According to RPBE on rescaled r2SCAN geometries, F bound to the N vacancy in TaN (P-6m2, #187) (F with 6 Ta and 8 N neighbors) (remark: not checked against measurements) has a ZPE-uncorrected E<sub>bind</sub>(F_i–vacancy) with attraction taken as positive of 3.02 eV and a F–vacancy binding energy (relative to interstitial F, positive for attraction, with r2SCAN ZPE correction) of 3.08 eV.